Simulation summary

crystal  space group  system  method  result
orthorhombic La4Pt5Bi  Pmmm  ISPIN = 1  GGA-PBE  volume per atom 24.7 Å^3/atom
tetragonal ZrNbGe  I4/mmm  -  r²SCAN  total magnetic moment per atom 0.00 μB/atom
hexagonal SrRh3Ga2  P6/mmm  -  GGA-PBEsol  total magnetic moment per atom 0.00 μB/atom
monoclinic W2O4NCl  Pm  -  r²SCAN+D4  layer exfoliation energy 11.6 meV/Å^2